{"compound": "unsupported 8-cation-layer HfO₂ (100) slab cleaved from the tetragonal P42/nmc phase", "system": "indexed on a 3.6 × 3.6 × 5.2 Å cell, with 3 × (O replaced by 2 F) on each face per 37 Å² cell", "method": "one-shot HSE06 on r2SCAN+rVV10 orbitals and geometries", "remark": "not checked against measurements", "energy of the crystal that it was cut from relative to the bulk monoclinic (P21/c) phase [meV per cation]": 155.5}
{"compound": "free-standing (001) slab of polar orthorhombic (Pca21) ZrO₂ with 6 cation layers", "system": "polar axis c, with 1 × (O replaced by 2 F) on each face per 27 Å² cell, faces named by its polarization as cut", "method": "one-shot HSE06 on r2SCAN+rVV10 orbitals and geometries", "remark": "not checked against measurements", "energy of the crystal that it was cut from relative to the bulk monoclinic (P21/c) phase [meV per cation]": 62.4}
{"compound": "free-standing (001) slab of polar orthorhombic (Pca21) Hf₀.₅Zr₀.₅O₂ with 4 cation layers", "system": "polar axis c, Hf and Zr in alternate planes, with 2 × (O replaced by 2 F) on each face per 26 Å² cell, faces named by its polarization as cut", "method": "one-shot HSE06 on r2SCAN+rVV10 orbitals and geometries", "remark": "not checked against measurements", "energy of the crystal that it was cut from relative to the bulk monoclinic (P21/c) phase [meV per cation]": 66.7}